We ran CCSD(T)//ωB97X-D3(BJ) on F atom loss from gaseous SbF$_4$ to form SbF$_3$ (remark: not checked against measurements) and found that its D_0 is 1.70 eV.
When gaseous MoOCl(NH2)⁺ (doublet, cation of: amidochlorooxomolybdenum) is calculated with ωB97X-D3(BJ), the Hirshfeld ρ$_s$(Cl) is 0.04 and the Hirshfeld spin population of the amido group is 0.00.
When a water impurity in amorphous Ga$_2$O$_3$ (one extra H2O, in molecular form or as two OH groups) (at a site beside a void where it rests at charge 0 as two hydroxyls, with O bonded to Ga at 1.93 Å, Ga at 2.07 Å, Ga at 2.23 Å, and O bonded to Ga at 1.98 Å, Ga at 2.05 Å) is calculated with HISS (remark: a learned potential made the glass; not checked against measurements, and a related check on crystals missed; one site in one model), the total energy of the two-hydroxyl configuration minus that of the molecular configuration is -0.30 eV.
When an isolated pair of neutral P and As atoms (lowest electronic state found, head-on collision, by centre-of-mass energy) is calculated with scalar-relativistic ωB97M-V (remark: not checked against measurements), the minimum internuclear distance at a collision energy of 1 eV is 1.569 Å, the minimum internuclear distance at a collision energy of 3 eV is 1.520 Å, the minimum internuclear distance at a collision energy of 10 eV is 1.402 Å, the minimum internuclear distance at a collision energy of 30 eV is 1.219 Å, the minimum internuclear distance at a collision energy of 100 eV is 0.949 Å and the minimum internuclear distance at a collision energy of 300 eV is 0.712 Å.
When a 3-atom Ir cluster on monolayer WSe2 (lowest form found, unreacted with the surface) is calculated with rev-vdW-DF2 (remark: the same calculation in r2SCAN+rVV10 missed its lab check), the −E$_{form}$ per atom of the adsorbed cluster, relative to isolated adatoms (positive = stable) is 1.22 eV, the energy per atom relative to the bulk metal is 3.65 eV and the binding energy per atom relative to free atoms (positive = bound) is 4.06 eV.
We ran r2SCAN on Cl substituting for Al at the coincidence interface of Al-terminated θ-CuAl2(001) with O-terminated α-quartz SiO2(0001) (on the most loosely packed Al site, 1.08 nm²/solute, 3:5 matched surface cells, rotated 15°, SiO$_2$ strained by 3.5%/-0.4%) (remark: not checked against measurements; an idealized interface, with no sites tried inside the SiO2; the partner has distorted; the solute relaxes over 1 Å off that site) and found that its ΔE$_{seg}$ from a substitutional site in bulk CuAl$_2$ (negative = attractive) is -1.03 eV.
We ran r2SCAN on an O atom (bonded to 1 Ga and 2 Zn; 3.03 Å from the defect) at an O vacancy holding one H (charge -1; as H on metal; the missing O was bonded to 1 Ga and 3 Zn; nearest metals Zn at 1.4 Å, Zn at 1.4 Å, Zn at 1.6 Å, Zn at 3.4 Å and Zn at 3.4 Å) in non-crystalline In–Ga–Zn oxide with [In]:[Ga]:[Zn] = 1:3:6 (remark: such values missed their lab check; a learned potential made the glass; metals trap two of the electrons, and in HSE06 such forms are almost never as stable as charge +1) and found that its C_Q (e²qQ/h) of ¹⁷O is 5.33 MHz and its EFG asymmetry parameter η is 0.26.
When F-43m InP containing 6.1×10²⁰ cm⁻³ of Se_P defects (3.12% of P sites) (periodic dopant array, charge state q = 0, cell fixed to the undoped r2SCAN+rVV10 lattice, no SOC) is calculated with HSE06 on r2SCAN geometries (remark: not checked against measurements), the doping-induced valence band edge shift (aligned at the host cores) is -0.060 eV, the Bloch spectral weight of the VB edge is 99 %, the Se share of the VB edge is 1.6 %, the host-core-aligned shift of the conduction band minimum (CBM) with doping is -0.107 eV, the Bloch character retained by the conduction band edge is 98 % and the CBM weight on Se is 1.7 %.
We ran transition-state theory on ωB97M-V//r2SCAN+rVV10 on the reaction C6H4N3* + H2 → benzotriazole + H* at a full inhibitor layer of benzotriazole (bound by benzotriazole + OH* → C6H4N3* + H2O; 2.1 per nm²) on a-SiO$_2$ with a surface OH coverage of 4.1 per nm² (A = 1.45 nm², P = 10 Pa) (remark: r2SCAN+rVV10 missed its lab check on layers' densities and losses; one patch of a glass that a learned potential made; the slab has a lower form) and found that its Arrhenius activation energy E$_a$ with the adsorbed state as initial state, T = 250 °C is 1.72 eV, its log k (base 10, k in s⁻¹) for the surface reaction from the adsorbed state at 250 °C is -7.2, its base-10 logarithm of the reverse rate coefficient in s⁻¹ at 250 °C is -2.7, its activation energy from the local Arrhenius slope for gaseous product desorption at 250 °C is 0.86 eV, its log10 k$_{des}$ (k$_{des}$ in s⁻¹) for the gaseous product at 250 °C is 9.0 and its log10 of the reactive sticking probability at 250 °C is -19.3.
When the reaction O-H* + RuCpEt(CO)2 → O-Ru(C5H5)(CO)2* + C2H6 (RuCpEt(CO)2 = dicarbonyl(cyclopentadienyl)(ethyl)ruthenium) on amorphous Al2O3 with 7.2 OH per nm² (1.11 nm² cell, gas at 10 Pa) is calculated with transition-state theory on HSE06-D3(BJ)//r2SCAN+rVV10 (remark: r2SCAN+rVV10 missed its lab check on sticking probabilities; includes a surface proton's move; one patch of a glass that a learned potential made; the saddle may be that of another motion; the slab has a lower form; with estimated vibrations), the log10 of the net rate per site in s⁻¹ at 150 °C, for this reaction in the absence of competing ones is -11.4, the log10 of the net rate per site in s⁻¹ at 250 °C, for this reaction in the absence of competing ones is -9.6, the log10 of the net rate per site in s⁻¹ at 350 °C, for this reaction in the absence of competing ones is -8.3 and the log10 of the net rate per site in s⁻¹ at 450 °C, for this reaction in the absence of competing ones is -7.4.
We ran transition-state theory on r2SCAN+rVV10 on the reaction MoO2Cl2 → MoO2Cl* + Cl* at a full inhibitor layer of isopropanol (bound by iPrOH → C3H7O* + ½ H2; 3.9 per nm²), less one molecule per cell, on bare Mo(110) slab (A = 1.54 nm², P = 10 Pa) (remark: not checked against measurements; an upper limit; with estimated vibrations) and found that its log10 of the net rate per site in s⁻¹ at 250 °C, for this reaction in the absence of competing ones is 4.2, its log10 of the net rate per site in s⁻¹ at 400 °C, for this reaction in the absence of competing ones is 4.2 and its log10 of the net rate per site in s⁻¹ at 550 °C, for this reaction in the absence of competing ones is 4.1.
When $\mathrm{Ar_{i}}$ migration in beta-SiC (path: the lowest for long-range travel, charge 0) is calculated with r2SCAN (remark: not checked against measurements), the diffusion energy barrier is 1.67 eV, the activation volume for migration (positive when the barrier increases with pressure) is 3.1 Å^3, the rate of change of the diffusion barrier with equibiaxial tensile strain in the (001) plane, lowest value over orientations is -83 meV/%, the maximum ∂E$_m$/∂ε$_{biax}$ over orientations, (001) plane, tensile strain positive is -29 meV/%, the lower limit over orientations of the slope of hopping barrier versus tensile strain, uniaxial loading along [110] is -178 meV/% and the max. dE_m/dε over orientations (uniaxial stress ∥ [110], tensile ε > 0) is 90 meV/%.